Computed values

crystal, symmetry, system, method, result
TaMoSe2Te2, P3m1, "(0001) biaxial strain, ε = +1.6%", DFT-HSE06, DOS within ~0.2 eV of EF 0.389 states/eV per atom
Al4NP3, P-4m2, -, SG4, heat of formation -0.55 eV per atom